First-principles data

crystal; space group; functional; zz component of the Co electric-field-gradient tensor in its principal axis system [×10²¹ V/m²]; (Vxx − Vyy)/Vzz at the Co site; modulus of the cobalt nuclear quadrupole coupling e²Qq/h [MHz]; maximum cobalt nuclear quadrupole resonance (NQR) frequency [MHz]; zz component of the Al electric-field-gradient tensor in its principal axis system [×10²¹ V/m²]; (Vxx − Vyy)/Vzz at the Al site
AlCo2Ge2; P-3m1, no. 164; DFT (r2SCAN); 1.26; 0.00; 12.8; 2.74; 4.09; 0.00